Computed values

Calculations on a Fe substitutional on In (FeIn) in ZnInGaO4 (R3m) (ordered configuration, +2 charge state, 3 unpaired spins, carrier scattering excluded, defect density 1e20 cm⁻³) with r2SCAN + T-matrix and Boltzmann transport (remark: this method missed its lab check on dopants that give free carriers; the defect's scattering is probably a little low; leaves out scattering by the defect's spin or reorientation; the change in the bonds probably reaches beyond the atoms calculated; the real, disordered material conducts heat much less well) yield an average phonon-defect scattering rate at 1.5 THz due to force-constant changes only of 3.4 ns⁻¹.